{"compound": "CdInAlSe4", "system": "nanosheet", "method": "TPSS", "ionization potential (IP) [eV]": 5.04}
{"compound": "SrAl2ZrO6", "space_group": "P4/mmm", "method": "SCAN", "bulk modulus B [GPa]": 220}
{"compound": "ordered Ga0.5Al0.5P", "space_group": "Pmm2", "method": "PET-MAD-S 1.6 (machine-learned potential)", "atomic volume [Å^3/atom]": 20.4}
{"compound": "Hf2TiSiO8", "space_group": "I-4m2", "system": "+3.6% shear strain between [110] and [001]", "method": "PBEsol", "softest optical mode frequency at q = 0 (negative if unstable) [cm⁻¹]": 109.6, "direction-averaged optical dielectric constant": 4.511, "mean long-wavelength refractive index": 2.124}
{"compound": "FeTeSe", "space_group": "Pmn21", "system": "+1% biaxial strain in the (001) plane", "method": "PBE", "energy relative to the unstrained structure [meV per atom]": 2.816, "average in-plane stress (σxx + σyy)/2 (tensile > 0) [GPa]": 2.446}
{"compound": "MgO", "space_group": "P63mc", "method": "HSE06@PBE", "theoretical smallest valence-to-conduction band gap at the same k-point [eV]": 5.060, "experiment": "MgO (magnesia, Fm-3m): band gap = 7.8 eV"}
{"compound": "Mn2Co2N", "space_group": "Cmmm", "system": "+1% uniaxial strain along [100]", "method": "PBEsol", "average DOS within approximately ±0.2 eV of the Fermi level [states/eV per atom]": 0.763, "spin polarization near the Fermi level [%]": 20.44, "maximum local spin moment [μB]": 2.537, "energy relative to the unstrained structure [meV per atom]": 0.504, "tension-positive uniaxial stress [GPa]": 1.407}
{"compound": "BaPbSn2S4", "space_group": "C2/m", "method": "GW (G0W0@PBE)", "theoretical smallest valence-to-conduction band gap at the same k-point [eV]": 1.325}